crystal	space group	system	method	remark	result
zinc-blende InP	F-43m	-1.5% biaxial strain in the (001) plane	GFN1-xTB (tight binding)	-	energy relative to the unstrained cell 2.966 meV/atom; mean in-plane stress, positive in tension -1.205 GPa
layered alpha-lithium aluminate	-	+1.6% biaxial strain parallel to (112̄0), zero out-of-plane strain	MACE-MPA-0 (machine-learned potential)	-	energy relative to the unstrained cell 4.843 meV/atom; mean in-plane stress, positive in tension 5.597 GPa
cubic Ca₃PCl₃	-	under biaxial strain of +1.5% in the (001) plane	PET-MAD-S 1.6+D3(BJ) (machine-learned potential)	-	energy relative to the unstrained cell 3.983 meV/atom; mean in-plane stress, positive in tension 1.570 GPa
B₂NAs	P4̄m2, No. 115	-3% uniaxial strain parallel to [110]	GFN1-xTB (tight binding)	-	energy relative to the unstrained cell 8.958 meV/atom; uniaxial stress, positive in tension -9.867 GPa
stishovite (silica)	-	-3.6% uniaxial strain parallel to [110]	non-SCC DFTB (tight binding)	-	energy relative to the unstrained cell 21.65 meV/atom; uniaxial stress, positive in tension -26.94 GPa
hexagonal diamond silicon	-	under biaxial strain of +1% in the (0001) plane	DFT-r2SCAN	-	energy relative to the unstrained cell 2.985 meV/atom; mean in-plane stress, positive in tension 2.342 GPa
AuIn2	Fm-3m	+1% biaxial strain in the (111) plane	DFT-r2SCAN	doubtful	energy relative to the unstrained cell 0.821 meV/atom
NiSi₂ (nickel disilicide)	Fm3̄m, No. 225	-0.75% uniaxial strain parallel to [001]	GFN1-xTB (tight binding)	-	energy relative to the unstrained cell 0.060 meV/atom; uniaxial stress, positive in tension -0.099 GPa
rock-salt MgS	Fm-3m	+3% uniaxial strain along [001], other dimensions held	DFT-r2SCAN	-	energy relative to the unstrained cell 6.660 meV/atom; uniaxial stress, positive in tension 3.803 GPa
fcc lanthanum	Fm3̄m, No. 225	under biaxial strain of +1% in the (001) plane	DFT-PBEsol	doubtful	energy relative to the unstrained cell 1.502 meV/atom
chalcopyrite-type LiPN₂	-	-1% uniaxial strain parallel to [100]	DFT-r2SCAN	-	energy relative to the unstrained cell 0.645 meV/atom; uniaxial stress, positive in tension -2.051 GPa
MgHgS2	P-4m2	-1% biaxial strain in the (001) plane	DFT-PBEsol	-	energy relative to the unstrained cell 0.729 meV/atom; mean in-plane stress, positive in tension -0.476 GPa
Li2CaGeO4	I-42m	+3% biaxial strain in the (001) plane	rigid-ion Morse (force field)	-	energy relative to the unstrained cell 11.81 meV/atom; mean in-plane stress, positive in tension 5.537 GPa
ordered Sc₀.₅Al₀.₅N	P4̄m2, No. 115	under biaxial strain of -1% in the (001) plane	PET-OMAD-S (machine-learned potential)	-	energy relative to the unstrained cell 1.530 meV/atom; mean in-plane stress, positive in tension -2.033 GPa
c-boron arsenide	-	+2.4% biaxial strain parallel to (001), zero out-of-plane strain	PET-OMat-S (machine-learned potential)	-	energy relative to the unstrained cell 14.94 meV/atom; mean in-plane stress, positive in tension 6.831 GPa
TiSiC2	R3m	+1.5% biaxial strain in the (0001) plane	MACE-MPA-0 (machine-learned potential)	-	energy relative to the unstrained cell 5.994 meV/atom; mean in-plane stress, positive in tension 5.245 GPa
ordered AlAs₀.₅Sb₀.₅	P4̄m2, No. 115	under biaxial strain of -1% in the (001) plane	PBEsol+SOC	-	energy relative to the unstrained cell 1.554 meV/atom; mean in-plane stress, positive in tension -0.946 GPa
K₂PdBr₄ (potassium tetrabromopalladate(II))	P4/mmm, No. 123	+1% uniaxial strain parallel to [001]	WC	-	energy relative to the unstrained cell 0.150 meV/atom; uniaxial stress, positive in tension 0.164 GPa
Ag (silver)	-	under +3% shear between [001] and [110]	DFT-PBEsol	doubtful	energy relative to the unstrained cell 1.192 meV/atom
ordered Mg₀.₅Cd₀.₅S	P3m1, No. 156	+3% uniaxial strain parallel to [0001]	PBE+D3(BJ)	-	energy relative to the unstrained cell 3.870 meV/atom; uniaxial stress, positive in tension 1.990 GPa
half-Heusler TiNiSi	-	-1.2% uniaxial strain parallel to [001]	DFT-PBEsol	-	energy relative to the unstrained cell 1.556 meV/atom; uniaxial stress, positive in tension -2.814 GPa
rocksalt lead selenide	-	under biaxial strain of +0.75% in the (001) plane	PET-OMAD-S (machine-learned potential)	-	energy relative to the unstrained cell 1.256 meV/atom; mean in-plane stress, positive in tension 0.934 GPa
ZnO (zinc oxide)	-	+1% uniaxial strain parallel to [0001]	Tersoff (force field)	-	energy relative to the unstrained cell 0.546 meV/atom; uniaxial stress, positive in tension 1.518 GPa
AlBN₂	R3m, No. 160	+1% uniaxial strain parallel to [0001]	DFT (LDA)	-	energy relative to the unstrained cell 1.612 meV/atom; uniaxial stress, positive in tension 6.582 GPa
rock-salt LiCl	Fm-3m	+1.2% biaxial strain in the (001) plane	PET-OMat-S (machine-learned potential)	-	energy relative to the unstrained cell 0.783 meV/atom; mean in-plane stress, positive in tension 0.597 GPa
2H-silicon carbide	P6₃mc, No. 186	under biaxial strain of -1.6% in the (112̄0) plane	r²SCAN+D4	-	energy relative to the unstrained cell 10.18 meV/atom; mean in-plane stress, positive in tension -9.805 GPa
δ-AuSn	P6₃/mmc, No. 194	+1.6% biaxial strain parallel to (112̄0), zero out-of-plane strain	PET-MAD-S 1.6 (machine-learned potential)	-	energy relative to the unstrained cell 6.356 meV/atom; mean in-plane stress, positive in tension 2.587 GPa
antifluorite sodium oxide	-	uniaxial [001] strain of -3%, laterally clamped	LAK	-	energy relative to the unstrained cell 3.726 meV/atom; uniaxial stress, positive in tension -2.854 GPa
Ca₃BN₃	P4/mmm, No. 123	-3.6% biaxial strain parallel to (001), zero out-of-plane strain	MS2	-	energy relative to the unstrained cell 31.74 meV/atom; mean in-plane stress, positive in tension -9.987 GPa
orthorhombic iron diselenide	-	under biaxial strain of +1.2% in the (100) plane	DFT-PBEsol	-	energy relative to the unstrained cell 4.008 meV/atom; mean in-plane stress, positive in tension 3.412 GPa
HfSiC2	P3m1	-1.6% biaxial strain in the (0001) plane	SevenNet-l3i5+D3(BJ) (machine-learned potential)	-	energy relative to the unstrained cell 3.871 meV/atom; mean in-plane stress, positive in tension -3.129 GPa
Ni₂Ga₃	P3̄m1, No. 164	under biaxial strain of +1% in the (0001) plane	DFT-PBEsol	doubtful	energy relative to the unstrained cell 2.519 meV/atom